Computed values

r²SCAN+U predicts that spinel CdMn$_2$O$_4$ has a density of 5.66 g/cc and an energy relative to competing phases of -20 meV atom⁻¹.
r2SCAN gives orthorhombic Sr$_2$TmTaO$_6$ [Imm2] a density of 7.25 g/cc and an energy relative to competing phases of 51 meV atom⁻¹.
vdW-DF-cx predicts that CsMgP [P4/nmm] has a density of 3.70 g/cc and an energy relative to competing phases of -158 meV atom⁻¹.
r2SCAN gives trigonal Mn$_2$Ga$_3$ [P$\bar{3}$m1] a density of 6.61 g/cc, an energy relative to competing phases of 53 meV atom⁻¹, a cohesive energy of 3.14 eV atom⁻¹ and an electronic density of states at the Fermi level N(E$_F$) of 0.33 per eV per atom.
r2SCAN predicts that triclinic LiNb$_2$O$_5$ [P1] has a density of 4.89 g/cc, an energy relative to competing phases of 59 meV atom⁻¹ and a cohesive energy of 6.32 eV atom⁻¹.
r2SCAN gives monoclinic Hg$_3$SeS$_2$ [Cc] a density of 7.59 g/cc, an energy relative to competing phases of 25 meV atom⁻¹, a cohesive energy of 1.86 eV atom⁻¹ and an electronic density of states at the Fermi level N(E$_F$) of 0.01 per eV per atom.
r²SCAN+rVV10 gives orthorhombic RbAg$_2$AsS$_4$ [I222] a density of 4.36 g/cc, an energy relative to competing phases of -6 meV atom⁻¹ and a cohesive energy of 3.28 eV atom⁻¹.
r2SCAN gives SrPrCuGaO5 [Cc] a density of 6.05 g/cc and an energy relative to competing phases of 3 meV atom⁻¹.
r2SCAN gives cubic Mg$_3$NiO$_4$ [Pm$\bar{3}$m] a density of 4.42 g/cc, an energy relative to competing phases of -10 meV atom⁻¹ and a cohesive energy of 5.18 eV atom⁻¹.
r2SCAN gives orthorhombic LiSrIn$_4$ [Immm] a density of 5.63 g/cc, an energy relative to competing phases of 23 meV atom⁻¹, a cohesive energy of 2.59 eV atom⁻¹ and an electronic density of states at the Fermi level N(E$_F$) of 0.25 per eV per atom.
r2SCAN gives hexagonal YCdPb [P$\bar{6}$2m] a density of 8.49 g/cc, an energy relative to competing phases of 110 meV atom⁻¹, a cohesive energy of 3.06 eV atom⁻¹ and an electronic density of states at the Fermi level N(E$_F$) of 0.79 per eV per atom.
r2SCAN predicts that MnFeCo2 [P4/mmm] has a density of 8.27 g/cc, an energy relative to competing phases of 15 meV atom⁻¹, a cohesive energy of 4.54 eV atom⁻¹ and an electronic density of states at the Fermi level N(E$_F$) of 0.32 per eV per atom.
r2SCAN gives monoclinic CuBTeSe [Cc] a density of 6.07 g/cc, an energy relative to competing phases of 147 meV atom⁻¹ and a cohesive energy of 3.74 eV atom⁻¹.
r2SCAN predicts that CaAl2O4 [Fd-3m] has a density of 3.50 g/cc, an energy relative to competing phases of 147 meV atom⁻¹ and a cohesive energy of 6.13 eV atom⁻¹. In the lab, CaAl2O4 (P21/c) shows a density of 2.98 g/cm³ (printed as relative density).
r²SCAN+rVV10 predicts that In2KrSe2 [R-3m] (no spin) has a density of 4.77 g/cc and a cohesive energy of 2.68 eV atom⁻¹.
r²SCAN+rVV10 gives tetragonal MgZnTe$_2$ [P$\bar{4}$m2] a density of 4.66 g/cc, an energy relative to competing phases of 21 meV atom⁻¹ and a cohesive energy of 2.89 eV atom⁻¹.
r²SCAN+rVV10 gives rhombohedral ZnPdF$_6$ [R$\bar{3}$] a density of 5.08 g/cc, an energy relative to competing phases of -80 meV atom⁻¹ and a cohesive energy of 3.36 eV atom⁻¹. Experimentally, it has a density of 4.9 g/cm³ (LiSbF6 type, X-ray).
r²SCAN+rVV10 gives orthorhombic MgCd$_2$Se$_2$S [Cmc2$_1$] a density of 4.61 g/cc, an energy relative to competing phases of 42 meV atom⁻¹ and a cohesive energy of 3.17 eV atom⁻¹.
r2SCAN gives rhombohedral BaPb$_3$ [R$\bar{3}$m] a density of 9.20 g/cc, an energy relative to competing phases of 7 meV atom⁻¹, a cohesive energy of 3.12 eV atom⁻¹ and an electronic density of states at the Fermi level N(E$_F$) of 0.49 per eV per atom. In the lab, it shows a density of 9.62 g/cm³ (Mg3In type, single crystal, X-ray density, single-crystal X-ray diffraction).
r²SCAN+rVV10 predicts that monoclinic BeGeAsP [Cc] has a density of 4.22 g/cc, an energy relative to competing phases of 3 meV atom⁻¹ and a cohesive energy of 3.93 eV atom⁻¹.
r2SCAN predicts that hexagonal Nb$_3$Se$_4$ [P6$_3$/m] has a density of 6.41 g/cc, an energy relative to competing phases of -48 meV atom⁻¹, a cohesive energy of 5.23 eV atom⁻¹ and an electronic density of states at the Fermi level N(E$_F$) of 0.46 per eV per atom.
r2SCAN predicts that tetragonal Sc$_2$AsS [I4$_1$/amd] has a density of 4.27 g/cc, an energy relative to competing phases of 0 meV atom⁻¹, a cohesive energy of 5.35 eV atom⁻¹ and an electronic density of states at the Fermi level N(E$_F$) of 0.38 per eV per atom.
r2SCAN predicts that tetragonal La$_2$Au$_3$Al$_4$Ge [P4mm] has a density of 8.39 g/cc, an energy relative to competing phases of -4 meV atom⁻¹, a cohesive energy of 4.43 eV atom⁻¹ and an electronic density of states at the Fermi level N(E$_F$) of 0.38 per eV per atom.
r2SCAN predicts that Ho4AsS3 [Pm-3m] has a density of 8.06 g/cc, an energy relative to competing phases of -2 meV atom⁻¹ and an electronic density of states at the Fermi level N(E$_F$) of 0.37 per eV per atom.